First-principles data

formula & space group & theory & result \\
\hline
AuGa & Pnma & r²SCAN & states at the Fermi level 0.24 per eV per atom \\
LaInGa & P3m1 & r²SCAN & interband ε2 (3 eV) 14; interband ε2 (5 eV) 9.3 \\
SrYb$_2$SbBr$_3$ & P4/mmm, No. 123 & r2SCAN+rVV10 & mean Bader charge (Sr) 1.47 e; mean Bader charge (Yb) 1.47 e; mean Bader charge (Sb) -1.90 e; mean Bader charge (Br) -0.83 e \\
ZrTiBi & I4/mmm, No. 139 & r²SCAN & resistivity times mean free path along worst axis 59.8 ×10⁻¹⁶ Ω m² \\
RhPd$_5$Au$_6$ & Immm, No. 71 & r²SCAN & mean Bader basin volume (Rh) 15.0 Å³; mean Bader basin volume (Pd) 15.1 Å³; mean Bader basin volume (Au) 17.1 Å³ \\
ZrTaRu & Cmcm & r²SCAN & field gradient Vzz (Zr) 1.96 ×10²¹ V/m²; field gradient's asymmetry (Zr) 0.53; quadrupole coupling size (Zr) 8.36 MHz; highest NQR line (Zr) 2.39 MHz; field gradient Vzz (Ta) -9.68 ×10²¹ V/m²; field gradient's asymmetry (Ta) 0.61 \\
LaIrPtP2 & P4/nmm & r²SCAN & states at the Fermi level 0.36 per eV per atom \\
SmPd2Ge & Pnma, no. 62 & r²SCAN & electrons per atom (filled shells, Ge 4p) 3.0; band centre from the Fermi level (filled shells, Ge 4p) -3.41 eV \\